Simulation summary

According to r2SCAN, Sc4SbN3 in #194 has an elastic constant (C11) of 285 GPa, an elastic constant (C12) of 98.7 GPa, an elastic constant (C13) of 79.9 GPa, an elastic constant (C33) of 289 GPa and an elastic constant (C44) of 94.9 GPa. At the r2SCAN level, FeLa2B10 in #55 shows an elastic constant (C11) of 382 GPa, an elastic constant (C12) of 108 GPa, an elastic constant (C13) of 48.6 GPa, an elastic constant (C22) of 389 GPa, an elastic constant (C23) of 46.8 GPa and an elastic constant (C33) of 471 GPa. At the r2SCAN level, IrRhCoV in #47 shows an elastic constant (C44) of 222 GPa, an elastic constant (C55) of 184 GPa and an elastic constant (C66) of 188 GPa. According to r2SCAN, Au9Mg2 in #12 has an elastic constant (C11) of 177 GPa, an elastic constant (C12) of 121 GPa, an elastic constant (C13) of 103 GPa, an elastic constant (C22) of 165 GPa, an elastic constant (C23) of 118 GPa and an elastic constant (C33) of 185 GPa. According to r2SCAN, LaPd2P2 in I4/mmm has an elastic constant (C11) of 197 GPa, an elastic constant (C12) of 82.7 GPa, an elastic constant (C13) of 106 GPa, an elastic constant (C33) of 206 GPa, an elastic constant (C44) of 74.7 GPa and an elastic constant (C66) of 43.7 GPa. According to r2SCAN, TiCo2Ga5 in I4/mmm has an elastic constant (C11) of 226 GPa, an elastic constant (C12) of 75.0 GPa, an elastic constant (C13) of 95.9 GPa, an elastic constant (C33) of 214 GPa, an elastic constant (C44) of 80.2 GPa and an elastic constant (C66) of 91.8 GPa. At the r²SCAN+U level, manganese aluminum oxide in #74 shows an elastic constant (C11) of 333 GPa, an elastic constant (C12) of 94.0 GPa, an elastic constant (C13) of 153 GPa, an elastic constant (C22) of 370 GPa, an elastic constant (C23) of 158 GPa and an elastic constant (C33) of 350 GPa. According to r2SCAN, GaRuLa in #129 has an elastic constant (C11) of 154 GPa, an elastic constant (C12) of 64.7 GPa, an elastic constant (C13) of 26.1 GPa, an elastic constant (C33) of 74.2 GPa, an elastic constant (C44) of 9.4 GPa and an elastic constant (C66) of 68.8 GPa. At the r²SCAN+U level, Cu3Ni2RhO6 in C2/m shows an elastic constant (C46) of -1.8 GPa. At the r2SCAN level, CoCaC in #14 shows an elastic constant (C44) of 83.3 GPa, an elastic constant (C55) of 57.3 GPa, an elastic constant (C66) of 48.1 GPa, an elastic constant (C15) of -10.9 GPa, an elastic constant (C25) of -15.7 GPa and an elastic constant (C35) of -44.8 GPa. At the r2SCAN level, Pd13V2 in #2 shows an elastic constant (C44) of 87.2 GPa, an elastic constant (C55) of 69.7 GPa, an elastic constant (C66) of 64.9 GPa, an elastic constant (C14) of -10.2 GPa, an elastic constant (C15) of 20.0 GPa and an elastic constant (C16) of 18.1 GPa. According to r²SCAN+rVV10, C12H8Cl2N4Ni in #14 has an elastic constant (C11) of 35.9 GPa, an elastic constant (C12) of 5.5 GPa, an elastic constant (C13) of 9.9 GPa, an elastic constant (C22) of 14.1 GPa, an elastic constant (C23) of 11.1 GPa and an elastic constant (C33) of 30.4 GPa. According to r2SCAN, Y2BaSi2O7F2 in #2 has an elastic constant (C45) of 7.9 GPa, an elastic constant (C46) of -3.7 GPa and an elastic constant (C56) of -7.6 GPa. According to r²SCAN+rVV10, C10H12CdO8 in #15 has an elastic constant (C44) of 16.0 GPa, an elastic constant (C55) of 6.2 GPa, an elastic constant (C66) of 8.8 GPa, an elastic constant (C15) of 0.4 GPa, an elastic constant (C25) of 2.4 GPa and an elastic constant (C35) of 1.5 GPa. According to r2SCAN, CuAuIn in Imma has an elastic constant (C11) of 129 GPa, an elastic constant (C12) of 72.7 GPa, an elastic constant (C13) of 97.6 GPa, an elastic constant (C22) of 164 GPa, an elastic constant (C23) of 98.5 GPa and an elastic constant (C33) of 136 GPa. According to r2SCAN, PbBi6O4(PO4)4 in P-1 has an elastic constant (C45) of 6.3 GPa, an elastic constant (C46) of 3.2 GPa and an elastic constant (C56) of 6.6 GPa.